DFT results

PBE+D3(BJ) gives a two-dimensional crystal of TiSSe (P$\bar{3}$m1, trigonal) (1 layer) an average nearest-neighbor distance ⟨d$_{NN}$⟩ of 2.472 Å, a distance between the outermost atomic planes of 3.128 Å and a lattice parameter a of 3.376 Å.

WC predicts that a film with its surfaces parallel to the (110) planes of NiFe (about 10 Å thick, with Al for the outermost Fe) (remark: doubtful) has a near-E$_{F}$ spin polarization of -28.75 %.

MACE-MPA-0+D3(BJ) (machine-learned potential) predicts that a neutral Se-on-Mo antisite (site 1 of 4) in ordered MoS$_{0.25}$Se$_{1.75}$ (P3m1, trigonal) (36-atom cell, from the pure elements) has a formation energy of 4.17 eV.

revPBE+D3(BJ) predicts that a (111) slab of NaPb$_{3}$ (Pm$\bar{3}$m, cubic) (11.2 Å film) has a WF of 3.42 eV.

PBE predicts that a (100) slab of AgCuNiSn (Pmn2$_{1}$, orthorhombic) (4.5 Å film) has a WF of 4.27 eV.

PBEsol predicts that a (001) slab of CoAl$_{2}$ (I4/mmm, tetragonal) (12.4 Å film) has an average nearest-neighbor distance ⟨d$_{NN}$⟩ of 2.475 Å, a slab thickness between the outermost nuclei of 10.84 Å and a minimum nearest-neighbour distance of 2.464 Å.

TPSS gives a (110) slab of zinc-blende aluminium phosphide (F$\bar{4}$3m, cubic) (17.4 Å film) a calculated minimum direct energy gap of 1.611 eV. When bulk AlP (F-43m) is measured, the smallest direct gap is 3.6 eV (298 K, at zone centre).

r2SCAN+rVV10 gives a two-dimensional crystal of MnBiSbTe$_{4}$ (R3m, rhombohedral) (1 layer) a magnetic moment per atom of 0.71 μ_B/atom.